Simulation summary

VTiO4, atomically thin sheet, biaxially strained in plane by +1.6%
functional: GGA-PBEsol
⟨dNN⟩: 1.944 Å
thickness d from the bottommost to the topmost atom: 1.894 Å
shortest bond length from Ti to its first coordination sphere: 1.960 Å
maximum first-shell bond length around titanium: 1.981 Å

ordered In0.4Al0.6As (space group No. 160)
functional: PET-OMat-S (machine-learned potential)
G_VRH: 32.22 GPa
Hill-averaged Young's modulus: 81.55 GPa
Poisson's ratio (Hill): 0.266
empirically estimated Vickers hardness: 4.865 GPa
aggregate compressional wave velocity VP: 4.788 km s⁻¹
vt (polycrystal): 2.705 km s⁻¹

atokite (SnPd3), uniaxially strained by +0.5% along [111]
functional: GGA-PBE
remark: without LO-TO splitting
highest optical phonon frequency at Γ: 186 cm⁻¹

SrSnNbTiO6 (space group F-43m), -0.75% biaxial strain in the (001) plane
functional: GGA-PBE
average DOS within approximately ±0.2 eV of the Fermi level: 0.264 states/eV per atom
strain energy per atom: 1.743 meV atom⁻¹
average in-plane stress (tensile positive): -2.683 GPa